Simulation summary

[PBEsol ΔSCF on r2SCAN+rVV10 geometries] (101) surface of α-cristobalite SiO2 with a single-silanol density of 4.9 nm⁻², C atom (in CH3Cl3Ta; bonded to 3 H and Ta) of the adsorbed product of the step O-TaCl4* + AlMe3 → O-TaMeCl3* + AlMe2Cl (earlier: TaCl5 binds at O-H and loses Cl as HCl), adsorbed at an areal density of 0.61/nm² (remark: its lab check passed, but had no case like this; the product may have lower forms): C 1s XPS peak position on a binding-energy scale zeroed at the adsorbate-free surface's vacuum level and calibrated with one measured line = 289.60 eV
[r2SCAN-D4/SMD//B3LYP-D4 with no outer waters] aqueous conversion of [ZrF3(OH)(H2O)4] (dodecahedral, singlet) to [ZrF3(OH)(H2O)3] (capped octahedral, singlet), any H2O consumed or released counted as liquid water (remark: not checked against measurements): ΔG⦵ at 25 °C = 2.9 kJ mol⁻¹
[r²SCAN] wurtzite beryllia (space group P63mc, hexagonal), cobalt interstitial (Co_i): Co–O nearest-neighbour bond length for charge +3 = 1.85 angstrom, Co–O nearest-neighbour bond length for charge +1 = 1.92 angstrom, Co–O nearest-neighbour bond length for charge 0 = 1.82 angstrom, Co–Be nearest-neighbour bond length for charge -1 = 1.77 angstrom, Co–Be nearest-neighbour bond length for charge -2 = 1.82 angstrom, Co–Be nearest-neighbour bond length for charge -3 = 1.85 angstrom
[optB86b-vdW on r2SCAN geometries] V2AlC (space group P63/mmc), Co migration by the interstitial mechanism (remark: not checked against measurements): Em in the (001) plane = 0.40 eV, upper bound on the barrier to 3D long-range migration, Em = 5.05 eV, transition-state solution energy of Co, highest saddle, vs. elemental bulk Co = 2.38 eV
[DD-r2SCAN] diamond cubic silicon, substitutional sulfur (S_Si), net spin moment: 1 μB for charge +1, 0 μB for charge 0: configuration-coordinate difference ΔQ between the q = +1 and q = 0 equilibrium geometries = 0.35 amu^½ Å, maximum atomic displacement between charge states +1 and 0 = 0.02 angstrom
[optB88-vdW//rev-vdW-DF2] reaction Ru(CH3C(O)CHC(CH2)O)(acac)2* → Ru(acac)2* + CH3C(O)CHC(CH2)O* on Ru(10-15), acac: acetylacetonate (remark: the same calculation in rev-vdW-DF2 missed its lab check): Ea from the adsorbed reactant = 0.66 eV
[ωB97M-V//ωB97X-D3(BJ)] gaseous InH3(NCMe), name: (acetonitrile)trihydridoindium: H 1s character of the vertically ionized orbital = 67 %, In 5p character of the vertically ionized orbital = 28 %, r_rms of the orbital vacated on vertical ionisation = 1.8 angstrom
[LDA] Ge-alloyed polar Pca2₁ ZrO2 with Ge on 6.25% of cation sites, (001) epitaxial film, biaxial strain of -1%, alloy modelled by one Zr30Ge2O64 SQS, spatially uniform switching by oxygen transit through the metal planes, via Pbcm (remark: the same calculation in r2SCAN+rVV10 missed its lab check; real films switch at far lower fields): Ec,int from the path's maximum slope, forward direction = 15.4 MV/cm, Ec (intrinsic, max. path slope, backward) = 15.6 MV/cm